First-principles data

crystal; space group; system; theory; remark; result
ordered W₀.₅Mo₀.₅Se₂; R3m, No. 160; -; HSE06+D3; -; enthalpy of formation -0.67 eV atom⁻¹
KNO; C2/c; -; HSE; -; calculated band gap Eg 4.91 eV
LaMo₂Tc₂Si₂; Cmmm, No. 65; -; r²SCAN; -; calculated band gap Eg 0.00 eV
Sc₂Ir₅P₂; P4/mmm, No. 123; -; r²SCAN; -; "density 13.66 g/cm^3; cohesive energy per atom 6.58 eV atom⁻¹; density of states at the Fermi energy 0.327 per eV per atom"
Nd₂CoAlO₆; P2₁/c, No. 14; -; r2SCAN+U; 4f moments left out; net magnetic moment μ 0.00 μB/atom
K₂(NO₃)I; R32, No. 155; -; r²SCAN; -; average volume per atom 25.6 Å³/atom
Zn₂AsPSe₆; P31m, No. 157; -; r²SCAN; -; "largest principal effective mass of holes 1.66 m₀; energy separation to the next band at the valence band maximum 0.63 eV; minimum energy separation to the next conduction band for states near the CBM 0.71 eV; minimum energy spacing between the highest and second-highest valence bands near the band edge 0.36 eV; ⟨mh*⟩ parallel to the layers (r²SCAN) 0.44 m₀"
BaMg2NiH8; P-3m1; -; GGA-PBEsol; -; net magnetic moment μ 0.00 μB/atom
Fr2GeF6; Fm-3m; -; HSE; -; average volume per atom 22.5 Å³/atom
Na₃LuO₂F₂; R3̄m, No. 166; temperature: 300; r²SCAN; -; "largest eigenvalue of κ_lat (r2SCAN, phonon BTE, T = 300 K) 10.19 W m-1 K-1; smallest principal value of the lattice thermal conductivity tensor at room temperature calculated with the r²SCAN functional 2.12 W m-1 K-1; lattice thermal conductivity anisotropy κ_max/κ_min at room temperature (r2SCAN) 4.8; Tr(κL)/3 of the isotopically pure material at room temperature (BTE, r2SCAN functional) 7.50 W m-1 K-1; average frequency-normalised phonon linewidth at room temperature (Boltzmann transport, r2SCAN) 2.6 %; Λ at κ_cum/κL = 0.5 (r2SCAN phonon BTE, 300 K) 14.0 nm"
LaPdGe; Pnma; -; a learned potential, at 300 K with vibrations, on a structure that the potential relaxed and DFT didn't; -; finite-temperature volume V at room temperature (MLIP, vibrations included) 21.62 Å³/atom
TlSiH₂Cl; P2₁/m, No. 11; -; the Bethe-Salpeter equation (on r2SCAN's bands); -; "Eb^BSE (lowest singlet exciton) 0.367 eV; energy of the first bright exciton relative to the lowest singlet exciton 0.000 meV; total oscillator strength of the lowest bright exciton 3.71 per nm³; f_osc (first bright exciton, optimal polarization) 11.1 per nm³; ΔEST 279.9 meV"
ThPd; Pnma, No. 62; -; r²SCAN; -; vF 3.70 10⁵ m/s
Ti₂SiAs₃; P4̄m2, No. 115; -; r²SCAN; -; average volume per atom 16.1 Å³/atom
Na₃N; P6/mmm, No. 191; -; r²SCAN; -; "density 1.73 g/cm^3; energy above the lowest-energy combination of other phases 262 meV/atom; cohesive energy per atom 1.80 eV atom⁻¹; density of states at the Fermi energy 0.05 per eV per atom"
Tl₂WO₄; P3̄m1, No. 164; -; HSE; -; "calculated minimum direct energy gap 4.24 eV; calculated SOC-corrected band gap 3.84 eV"